First-principles data

Crystal  Space group  System  Theory  Remark  Result
FeKOS  Cmcm, No. 63  -  r2SCAN  -  largest atomic moment 3.32 μB; magnetisation 0.00 T; lead of parallel spins over the best other order -504 meV per magnetic atom
PdPtZn2  P4/mmm  -  r2SCAN  -  net moment 0.00 μB/atom
ZrSnO4 (zirconium tin oxide)  Pmn2_1, No. 31  temperature: 300, grain: 20  Boltzmann equation in r2SCAN  -  mean lattice thermal conductivity at 300 K by the Boltzmann equation in r2SCAN 22.86 W/(m K); lattice thermal conductivity in its worst direction at 300 K by the Boltzmann equation in r2SCAN 18.88 W/(m K); ratio of the best direction's lattice thermal conductivity to the worst's at 300 K by the Boltzmann equation in r2SCAN 1.54; mean width of the phonons, as a share of their frequency, at 300 K by the Boltzmann equation in r2SCAN 1.31 %; share of the lattice thermal conductivity that is tunnelling between modes at 300 K by the Boltzmann equation in r2SCAN 2.64 %; mean lattice thermal conductivity in r2SCAN at 300 K in grains of 20 nm 7.7 W/(m K)
K3InP2  Ibam  -  r2SCAN+rVV10  -  energy of formation -0.53 eV/atom
BeV4Se7S  R3m  -  r2SCAN  -  shear modulus 45 GPa; Young's modulus 111 GPa
Mg4As2Te  Fd-3m, No. 227  -  HSEsol  -  energy of formation -0.80 eV/atom
GaBi2AsTe6  P3m1, No. 156  -  r2SCAN+rVV10  -  energy of formation -0.18 eV/atom
ordered TlTe0.5S0.5  Fmmm, No. 69  -  r2SCAN  -  volume 31.2 Å³/atom
W4Fe5B6 (tungsten iron boride)  P4/mbm, No. 127  gap: HSE06  Meep, on r2SCAN  -  mask's difference in best focus between two pitches 5.5 nm; contrast of the mask's dense lines 95.6 %
Sc3CS2  C2/m, No. 12  -  r2SCAN  -  energy of formation -1.78 eV/atom
SiO(SeO3)  Pna21  -  HSE06  -  computed band gap 5.82 eV
Ge2VO6  P4_2/mnm, No. 136  temperature: 300  Boltzmann equation in the hybrid HSE06  without scattering by spins  mean lattice thermal conductivity in HSE06 at 300 K 25.2 W/(m K); lattice thermal conductivity in its worst direction at 300 K by the Boltzmann equation in HSE06 21.96 W/(m K); ratio of the best direction's lattice thermal conductivity to the worst's at 300 K by the Boltzmann equation in HSE06 1.44
CaSrNaGeN3  C2/c, No. 15  -  r2SCAN  -  net moment 0.00 μB/atom
MgIn3SnP5  P1  bands: hse06, direction: fastest, kelvin: 300, field: 100, length: 50  ensemble Monte Carlo (on r2SCAN's valleys corrected by HSE06)  -  mean velocity of electrons over their first 50 nm at 100 kV/cm 4.01 10⁷ cm/s; electron mobility along the field by Monte Carlo 2700 cm²/(V s)
γ-Zn3(PO4)2  P21/c  -  r2SCAN  -  net moment 0.00 μB/atom
LiCu2Ge  Fm-3m  -  anisotropic Eliashberg theory in r2SCAN  -  superconducting temperature by anisotropic Eliashberg theory in r2SCAN 0.2 K
HgCuAgGeTe4  I-4, No. 82  -  r2SCAN+rVV10  -  transmittance of daylight through a film 10 nm thick 49 %; plasmonic quality −ε1/ε2 at 633 nm 0.00; reflectance at 633 nm 30 %; contrast of the reflectance between polarisations at 633 nm 2 points; redness a* less yellowness b* 3.0
KGa3Al2SnP6  P3m1  (11-21) surface  r2SCAN  may be polar  surface energy 0.89 J/m2
Sn2CuIr3Ta3NaSb2(11-20) surface  R3m, No. 160  -  r2SCAN  -  work function 4.26 eV
LiSi11B6  Pmna  -  r2SCAN  -  energy of formation -0.04 eV/atom
K2AgGaAs2 (potassium silver gallium arsenide)  Ibam, No. 72  -  r2SCAN+rVV10  -  bulk modulus 33 GPa
SrGe2As2  P4_2mc, No. 105  -  r2SCAN  -  computed band gap 0.27 eV
SnSr3Se2S2  Cm, No. 8  -  r2SCAN+rVV10  -  density 4.39 g/cm³; cohesive energy 4.55 eV/atom
lithium borofluoride(001) surface  Cmcm, No. 63  -  r2SCAN+rVV10  -  surface energy 0.44 J/m2
LiNi2Si (lithium nickel silicide)  Fm-3m, No. 225  spin-orbit: if heavy  r2SCAN  -  phonon-limited resistivity at 300 K along the best direction in r2SCAN, with any correction for spin-orbit coupling 6.22 μΩ cm; ratio of the highest to the lowest resistivity by direction in r2SCAN, with any correction for spin-orbit coupling 1.00; phonon-limited resistivity at 77 K by Ziman's formula in r2SCAN, with any correction for spin-orbit coupling 0.80 μΩ cm; rise of the phonon-limited resistivity with temperature at 300 K in r2SCAN, with any correction for spin-orbit coupling 0.384 % per K; Drude lifetime of the electrons at 300 K in r2SCAN, with any correction for spin-orbit coupling 16.1 fs; plasma energy in r2SCAN, with any correction for spin-orbit coupling 6.98 eV
MgCs2GeTe4  C2, No. 5  -  r2SCAN+rVV10  -  net moment 0.00 μB/atom
ZrSn2O6 (zirconium tin oxide)  Cmmm, No. 65  temperature: 300  HSE06  -  lattice thermal conductivity in its best direction at 300 K by the Boltzmann equation in HSE06 39.10 W/(m K); mean lattice thermal conductivity with one isotope of each element at 300 K by the Boltzmann equation in HSE06 29.18 W/(m K); share of the heat-carrying phonons' scattering that is by four-phonon collisions at 300 K by the Boltzmann equation in HSE06 4.0 %; free path beyond which half of the heat is carried at 300 K by the Boltzmann equation in HSE06 65.2 nm; lattice thermal conductivity along a at 300 K by the Boltzmann equation in HSE06 22.89 W/(m K); lattice thermal conductivity along b at 300 K by the Boltzmann equation in HSE06 22.83 W/(m K)
CdBaSiO4  Ama2, No. 40  -  r2SCAN  -  density 5.17 g/cm³; energy above competing phases 52 meV/atom; cohesive energy 5.37 eV/atom
LiGa2 intermetallic  Imma, No. 74  (010) surface  r2SCAN  -  work function 3.39 eV
In3ZnAsSe4  R3m, No. 160  -  r2SCAN  -  density 4.94 g/cm³; energy above competing phases 6 meV/atom; cohesive energy 3.08 eV/atom
BaCu2  P6/mmm  spin-orbit: if heavy  r2SCAN  -  resistivity at 300 K of a square wire 8 nm wide in r2SCAN, with any correction for spin-orbit coupling 29.6 μΩ cm
LuScSb2  R-3m  spin-orbit: if heavy  the bands' velocities (r2SCAN, with PBEsol's spin-orbit correction)  -  plasma energy in r2SCAN, with any correction for spin-orbit coupling 2.45 eV